According to DFT-r2SCAN, CdTi2C MAX phase has a mean atomic volume of 14.9 Å3/atom.

At the the study of a defect (r2SCAN, against HSE06's band edges) level, interstitial iron in BeAg2SiS4 [I-4, tetragonal] shows an E_form (mid-gap Fermi level, growth conditions favoring the defect) of 2.99 eV and a midgap interstitial formation energy E_form relative to the elemental phase of 2.34 eV.

At the DFT-HSE06 level, ScSbO4 [P21/c, monoclinic] shows a formation energy of -2.41 eV atom⁻¹.

According to DFT-r2SCAN, Ta4CN [P-3m1, trigonal] has a modulus of rigidity of 136 GPa and a modulus of elasticity in tension of 351 GPa.

At the DFT-r2SCAN level, a V3SrO9(010) slab [C2221, orthorhombic] shows an adsorption energy for H2O bound to a cationic metal or metalloid centre of -0.85 eV, an adsorption energy for CO bound to a cationic metal or metalloid centre of -0.29 eV and a CO adsorption energy minus H2O adsorption energy on a metal/metalloid cation of 0.56 eV.

According to DFT-HSE06, ordered PbSe0.5S0.5 [R-3m, rhombohedral] has a p-type Fermi surface complexity factor calculated with the HSE06 hybrid functional of 2.1, a HSE06 hole effective mass along the lightest direction of 0.09 m_e, a maximum effective mass of holes over all directions with the HSE06 hybrid functional of 0.10 m_e, a minimum same-k energy spacing between the topmost valence band and the next near the valence band maximum in HSE06 of 1.59 eV, an assured HSE06 complexity factor for holes of 0.8 and an assured m*_DOS,h (HSE06) of 0.08 m_e.

According to DFT-r2SCAN, Zr2Mo3Ir [P63/mmc] has a formation energy of -0.36 eV atom⁻¹.

According to DFT-r2SCAN, L12 NiFe3 has a mass per unit volume of 8.06 g/cm³, a formation energy with respect to competing phases of 85 meV/atom, a cohesive energy per atom of 4.64 eV atom⁻¹ and a density of states at the Fermi level of 0.97 per eV per atom.

According to RPBE, the (110) surface of BaRh2Si2 [P21/c] has a DFT (RPBE) adsorption energy for H* of -0.35 eV, an E_ads of CO (RPBE) of -1.582 eV and a RPBE adsorption energy of H relative to that of CO of 1.23 eV.

According to G0W0 with spin-orbit coupling, Ba4KSb3O [I4/mcm, tetragonal] has a theoretical Eg of 1.99 eV.

At the the study of doping limits (r2SCAN, against HSE06's band edges) level, Y2BaS4 [Pnma, orthorhombic] shows an n-type dopability limit below the conduction-band minimum (CBM) of -0.93 eV and a p-type doping limit above the VBM of -0.14 eV.

According to r2SCAN+rVV10, a neutral tellurium vacancy in ScSbTe3 [R3m, rhombohedral] (Te-rich regime) has a formation enthalpy of 1.86 eV.